DFT results

compound & method & remark & activation barrier from the separately adsorbed reactants [eV] \\
\hline
reaction MoCp2Cl2* + Zn* → MoCp2Cl* + ZnCl* on Mo(110) & rev-vdW-DF2 & this method missed its lab check; the path may rise further; the barrier may be far too high, as the path may not begin at the reactant's lowest pose; only an estimate, as no saddle converged & 2.52 \\
cyclo[CH(O)CHCHCHCHCH]* + O* → cyclo[CCH(O)CHCHCHCH]* + OH* on Ru(10$\bar{1}$1) & RPBE//rev-vdW-DF2 & - & 1.68 \\
WO$_2$Cl$_2$* + SiH$_3$* → WO$_2$Cl* + SiH$_3$Cl* on tetragonal WSi$_2$(112) (Si termination) & RPBE//rev-vdW-DF2 & - & 1.20 \\
cyclo[C(CH$_2$)CHCHCHCH]* + O* → cyclo[C(CH)CHCHCHCH]* + OH* on Rh(111) & rev-vdW-DF2 & this method missed its lab check & 1.66 \\